Compound; Space group; System; Functional; Largest spin moment on one atom [μB]
BiMn2VO7; Cm; +2% biaxial strain in the (001) plane; LAK; 3.778
MnHfO3; R-3; -; PBEsol; 4.324
NbMn₃Ag₂O₈; C2/m, no. 12; -; r2SCAN; 3.820
FeY₂Ge₄O₁₂; P-1, no. 2; -; PBE+U; 3.760